Simulation summary

Compound, Symmetry, System, Functional, Remark, Formation energy of a close antisite pair [eV]
CaCu2O3, Cmmm, "Ca–Cu exchange defect, charge: 0", r²SCAN, "ends as another defect, in which an exchanged atom lies far from the site that it was given", 2.12
garnet-type Ca3Zn3Te2O12, -, "Ca–Zn exchange defect, charge: 0", r²SCAN, -, 2.88
ScPdZn, Cmcm, "Pd–Zn exchange defect, charge: 0", r²SCAN, -, 0.74
InGa3O6, Cm, "Ga–In exchange defect, charge: 0", r²SCAN, -, 0.17
half-Heusler TaCoSn, F-43m, "Sn and Ta on each other's sites, charge: 0", r²SCAN, -, 3.00
Cu2UO2(PO4)2, C2/m, "Cu–U exchange defect, charge: 0", r²SCAN, "ends as another defect, in which an exchanged atom lies far from the site that it was given", 4.45
B2 ScRh, Pm-3m, "Rh and Sc on each other's sites, charge: 0", r²SCAN, -, 4.06
Sr3Sc2O6, I4/mmm, "Sc and Sr on each other's sites, charge: 0", r²SCAN, -, 2.34
LaCuSe2, P2_1/c, "Cu–La exchange defect, charge: 0", r²SCAN, "ends as another defect, in which an exchanged atom lies far from the site that it was given", 3.67
ZnWO4, C2/c, "W–Zn exchange defect, charge: 0", r2SCAN+rVV10, -, 2.56
ZnGeO3 ilmenite, -, "Ge–Zn exchange defect, charge: 0", r²SCAN, -, 1.68
In7AlSb8, F-43m, "Al–In exchange defect, charge: 0", r2SCAN+rVV10, -, -0.13
rock-salt ScN, Fm-3m, "N and Sc on each other's sites, charge: 0", r²SCAN, "ends as another defect, in which an exchanged atom lies far from the site that it was given", 18.96
WMn2B4, Immm, "Mn–W exchange defect, charge: 0", r²SCAN, -, 0.51
Hg2Cd2ZnTe5, I-4m2, "Cd–Zn exchange defect, charge: 0", r2SCAN+rVV10, -, -0.10
Cu2HfIn, Fm-3m, "Cu–In exchange defect, charge: 0", r²SCAN, -, 1.55
mullite-type Bi2Fe4O9, -, "Bi–Fe exchange defect, charge: 0", r2SCAN+U, -, 2.13
Ca2RuIrO6, C2/m, "Ir–Ru exchange defect, charge: 0", r²SCAN, -, -0.06
Au3In, Pmmn, "Au–In exchange defect, charge: 0", r²SCAN, -, 0.43
Bi2O2(SO4), C2/c, "O and S on each other's sites, charge: 0", r²SCAN, "ends as another defect, in which an exchanged atom lies far from the site that it was given", 11.21
NiRhP, P4/nmm, "Ni–Rh exchange defect, charge: 0", r²SCAN, -, 0.83
La3NiAlS7, P6_3, "Al–Ni exchange defect, charge: 0", r²SCAN, -, 1.29
LaAsO4, I4_1/a, "As–La exchange defect, charge: 0", r²SCAN, "ends as another defect, in which an exchanged atom lies far from the site that it was given", 7.22
SnV4O12, C2, "Sn–V exchange defect, charge: 0", r²SCAN, -, 1.83
Pd4Si, Cmmm, "Pd–Si exchange defect, charge: 0", r²SCAN, -, 2.15
Sr3Au8Ge3, Pnnm, "Au–Ge exchange defect, charge: 0", r²SCAN, -, -0.02
Pb2O3, P2_1/c, "O–Pb exchange defect, charge: 0", r²SCAN, "ends as another defect, in which an exchanged atom lies far from the site that it was given", 6.45
YPS, Pnma, "P–S exchange defect, charge: 0", r²SCAN, -, 2.64
spinel Y2MgSe4, -, "Mg–Y exchange defect, charge: 0", r2SCAN+rVV10, -, 1.12
srebrodolskite (Ca2Fe2O5), -, "Ca–Fe exchange defect, charge: 0", r2SCAN+U, -, 2.31
Zr8C5N3, R-3m, "C–N exchange defect, charge: 0", r²SCAN, -, -0.04
CuInTeS, Cc, "Cu–In exchange defect, charge: 0", r2SCAN+rVV10, -, 0.81